Calculated properties

| Compound | Symmetry | Case | Theory | Remark | Energy relative to the Pmm2 phase [meV per atom] |
|---|---|---|---|---|---|
| Pb$_{2}$ZrSnO$_{6}$ | R3m | - | r2SCAN | doubtful: it includes the strain energy of another functional's geometry | -23.24 |
| ordered Ba$_{0.5}$Sr$_{0.5}$ZrO$_{3}$ | P4/mmm | - | SCAN | doubtful: it includes the strain energy of another functional's geometry | -0.30 |
| Ta2O5 | Pmmn | - | LDA | - | -16.06 |
| Sr$_{2}$ZrSnO$_{6}$ | I4/m | - | MACE-MPA-0+D3(BJ) (machine-learned potential) | - | -60.58 |
| ordered PbZr$_{0.5}$Hf$_{0.5}$O$_{3}$ | Pm | - | LDA | doubtful: it includes the strain energy of another functional's geometry | -1.88 |
| ordered PbZr$_{0.5}$Ti$_{0.5}$O$_{3}$ | R3m | - | PW91 | - | 4.26 |
| ordered PbHf$_{0.5}$Ti$_{0.5}$O$_{3}$ | P4mm | - | r2SCAN | doubtful: it includes the strain energy of another functional's geometry | -5.62 |
| ordered Si$_{0.5}$Sn$_{0.5}$ | P6$_{3}$/mmc | - | PBE | doubtful: it includes the strain energy of another functional's geometry | 237.7 |
| 3C-SiC | - | - | LDA | doubtful: it includes the strain energy of another functional's geometry | -1080 |
| TiMo | Pm$\bar{3}$m | - | EAM (force field) | - | 57.15 |
| ordered PbS$_{0.25}$Se$_{0.75}$ | Pmm2 | initial symmetry Pm | B3LYP | doubtful: it includes the strain energy of another functional's geometry | -0.14 |
| Au$_{3}$Sb | P$\bar{6}$m2 | - | optB88-vdW | doubtful: it includes the strain energy of another functional's geometry | 68.03 |
| ordered KTa$_{0.5}$Nb$_{0.5}$O$_{3}$ | P4/mmm | - | PBE | doubtful: it includes the strain energy of another functional's geometry | 2.22 |
| TiHf | R-3m | - | PET-OMAD-S (machine-learned potential) | - | 88.60 |
| Nb$_{2}$O$_{5}$ | P2/m | - | PBE+D2 | doubtful: it includes the strain energy of another functional's geometry | -9.75 |
| ordered FeS$_{0.25}$Te$_{0.75}$ | Amm2 | - | r2SCAN | doubtful: it includes the strain energy of another functional's geometry | -4.07 |